Task: estimate the DD-PBE0 on HSE06 geometries result for substitutional vanadium on the Ga site in gallium monoarsenide (GaAs) (charge -1, spin 3/2, about C3v symmetry, nucleus: As with 3 Ga at 2.42 Å and 1 V at 2.50 Å, 2.5 Å from the atom with the most spin).
Answer: ⁷⁵As nuclear quadrupole coupling constant -112 MHz and local spin population from Voronoi analysis -0.005 electrons